First-principles data

Calculations on SnO$_2$ (space group P4$_2$/mnm, No. 136) (rutile type, shear system (010)[001], other stress components held at zero) with r²SCAN yield an ε$_⊥$ (normal to the slip plane) at shear strain γ = 21% of 1.4 %, an ε$_⊥$ (normal to the slip plane) at shear strain γ = 24.5% of 1.6 %, an ε$_⊥$ (normal to the slip plane) at shear strain γ = 28% of 1.6 %, an ε$_⊥$ (normal to the slip plane) at shear strain γ = 31.5% of 1.7 %, an ε$_⊥$ (normal to the slip plane) at shear strain γ = 35% of 1.9 % and an ε$_⊥$ (normal to the slip plane) at shear strain γ = 38.5% of 2.4 %.
With rev-vdW-DF2, we obtain for the band of the O-C stretch of CH3 bonded to O (mixed with the C-C stretch of CH2 bonded to C and Si; 3 modes per cell) at the reacting site after the step Si-H* + Si(nPr)(OMe)3 → Si-Si(nPr)(OMe)2* + MeOH on H-saturated Si(100)-2×1 (two H per dimer, one on each Si) (simulation cell of 1.2 nm²) (remark: the product may have lower forms) a mean bond distance of the stretching bonds of 1.428 Å.
Calculations on a Ga atom (bonded to 4 O at 1.82 to 1.92 Å) in a-In–Ga–Zn–O with cation ratio In:Ga:Zn = 1:2:1 (undefected host, quenched structure no. 5) with HSE06 on r2SCAN geometries (remark: such values missed their lab check; a learned potential made the glass) yield a gallium-71 quadrupolar coupling C_Q of 23.2 MHz.
Calculations on an ordered monolayer of the sulfonic acid C8H18O3S (R-SO3H → RSO3* + H*, R = octyl, H* on a surface anion) on (001) face of bare monoclinic ZrO$_2$ (molecular coverage 3.73 nm⁻², 1 per periodic cell) with rev-vdW-DF2 (remark: this kind of calculation missed its lab check) yield a monolayer thickness (top atom of the uncoated surface to top atom of the molecules, excluding H) of 8.8 Å.
With CCSD(T)//ωB97X-D3(BJ), we obtain for the gas-phase ion-pair formation e⁻ + Nb(vinyl)F4 → NbF4⁻ + C2H3⁺ + e⁻ (remark: not checked against measurements) a thermochemical threshold at 0 K of 9.66 eV.
With RPBE//rev-vdW-DF2, we obtain for the reaction Ru(CH2CHCHCH2)(PhEt)* + O* → Ru(cyclo[C(CH2CH2)CHCHCHCHCH])(CH2CHCHCH2)* + OH* on Ru(10-15) precovered with 5.9 O per nm² (1.69 nm² cell, PhEt: ethylbenzene) (remark: the layer rearranges into a higher form than its reference, and a lower one may exist; the search may have missed a lower arrangement of the layer; the clean surface's cell may differ in width; the clean surface's value is doubtful; further bonds break past the saddle) a ΔE$_a$,app (covered − clean), with gas-phase reference states of 2.56 eV.
With HSE, we obtain for an O vacancy near the interface of SiO$_2$ on the ±c polar faces of 4H-SiC (3.5 Å into the amorphous SiO2 from interface 1, the Si face, (0001), of 4H-SiC against SiO2, total charge 0, reaction: Si-Si + a free H atom → Si• + H-Si, or a bridge of H) (remark: one path at one site in one model; not checked against measurements) a TS energy vs. the neutral site alone plus a free H atom of 0.44 eV.
Calculations on hydrolytic cleavage of the tungsten–oxygen bond of the WO$_3$ model compound WO$_2$(OH)-OWO$_2$OH by H$_3$O⁺ in aqueous acid (no extra explicit waters, [etchant] = 1 mol/L, by hydrolysis) with LC-ωPBE-D3(BJ)/SMD//B3LYP-D4 (remark: this method missed its lab check; rough, as its top isn't a saddle; the metal has fewer neighbors than in many solids, so may react far more easily than its film; the metal may hold too few waters; with so few waters the barrier may be far off; ωB97M-V's barriers on metals are below measured ones; forms with a further bridge, which can be much lower, were left out) yield a ΔG‡(25 °C, largest rise from reactants or any earlier minimum) of 34.9 kJ mol⁻¹ and a log10 of the per-bond transition state theory rate in s⁻¹ at 25 °C in 1 M etchant of 6.7.
Calculations on an H atom (of a hydroxyl; nearest O at 1.027 and 1.47 Å; its O has In at 2.23 Å (which has 6 O), In at 2.24 Å (5 O), In at 2.35 Å (6 O)) at interstitial H (charge -1; as a hydroxyl; nearest metals In at 2.3 Å, In at 2.4 Å, In at 2.7 Å, In at 2.9 Å and In at 2.9 Å) in a-In-Ga-O (cation ratio In:Ga = 3:1) with HSE06 on r2SCAN geometries (remark: such values missed their lab check, which had only other elements; a learned potential made the glass; metals trap two of the electrons, and in HSE06 such forms are almost never as stable as charge +1) yield a C_Q(²H) of 0.134 MHz and an asymmetry η$_Q$ of the quadrupole coupling tensor of 0.15.
With RPBE at r2SCAN's lattice, we obtain for a complex of the O vacancy and a substitutional C impurity at the O site in sapphire (Al$_2$O$_3$) (charge -1, C1 symmetry, local vibrational mode: the highest of 2) (remark: its lab check passed, but had no case like this) a harmonic frequency ω of 1051 cm^-1.
With r²SCAN, we obtain for an O atom (bonded to 1 Ga and 2 Zn; to 1 Ga and 3 Zn without the defect; 1.75 Å from the defect) at interstitial H (charge +1; as a hydroxyl; nearest metals Zn at 2.3 Å, Ga at 2.4 Å, Zn at 2.5 Å, Ga at 2.6 Å and Zn at 3.1 Å) in a-In–Ga–Zn–O with cation ratio In:Ga:Zn = 1:1:4 (remark: such values missed their lab check; a learned potential made the glass; includes a lasting rearrangement of the glass) a ¹⁷O NMR quadrupolar coupling parameter C_Q of 3.80 MHz and an asymmetry η$_Q$ of the quadrupole coupling tensor of 0.21.
Calculations on Be diffusion by exchange with a vacancy in Nb (space group Im-3m, No. 229) (substitutional on the Nb site, paired with V_Nb) with r²SCAN (remark: this method missed its lab check on differences between solutes) yield a diffusion activation energy at the equilibrium vacancy concentration of 3.41 eV and a Q at fixed vacancy concentration of 0.62 eV.
With PBEsol ΔSCF on r2SCAN+rVV10 geometries, we obtain for a surface Ti atom (bonded to 5 O, and to O of the adsorbate; 0.9 Å below the adsorbate-free surface's top heavy atom; one of 2 alike) beside intact adsorbed Mo(CO)6 on bare, unpassivated (101) surface of the anatase polymorph of TiO$_2$ (coverage = 0.86/nm2) (remark: its lab check passed, but had no case like this; its calibration, in a metal, may not carry over; less sure, as electrons probably drifted into a level that the hole pulls down; less sure for a transition metal in a compound) a Ti 2p3/2 binding energy (referenced to the vacuum level of the adsorbate-free surface, calibrated to one measured line) of 462.88 eV.
Calculations on Os on Al's site in wurtzite AlN (space group P63mc) (charge 0, spin 1/2, about Cs symmetry, nucleus: Os with 4 N at 2.00 to 2.14 Å, part of the defect and with the most spin) with HSE (remark: transition-metal guests' couplings missed their lab check; much of the isotropic part may be the PAW potential's error; the PAW potential made test molecules' isotropic parts too large; the orbital term is left out, and may be large; the isotropic part lacks core polarization; in a test radical the isotropic part was over 25% off the all-electron value) yield a principal value of A(¹⁸⁹Os) with the smallest absolute value of 16.2 MHz, a ¹⁸⁹Os A-tensor principal component (middle by magnitude) of -158 MHz and a ¹⁸⁹Os HFC tensor eigenvalue with the largest absolute value of -305 MHz.
Calculations on the reaction Mo(OH)Cl4* + H* → MoCl4* + H2O* on Mo/Si-terminated tetragonal MoSi2(110) with harmonic transition-state theory on optB88-vdW//rev-vdW-DF2 (remark: the same calculation in rev-vdW-DF2 missed its lab check on barriers; the saddle is only one stage's, and another may be higher; DFT didn't follow the whole path) yield a base-10 logarithm of the per-site forward rate constant in s⁻¹ at 200 °C and unit coverages of 0.3, a base-10 logarithm of the per-site forward rate constant in s⁻¹ at 300 °C and unit coverages of 2.5, a base-10 logarithm of the per-site forward rate constant in s⁻¹ at 400 °C and unit coverages of 4.0 and a log10(k$_{rev}$/s⁻¹) at 300 °C, per site at unit coverages of 3.8.
Calculations on the entrance-channel complex of the gas-phase RuF5 + H2O2 → Ru(OOH)F4 + HF protolysis (quartet PES) with ωB97X-D3(BJ) yield a d(H–F) for the bond formed by the reaction of 1.07 Å and a MBO(H–F) for the bond formed during the reaction of 0.63.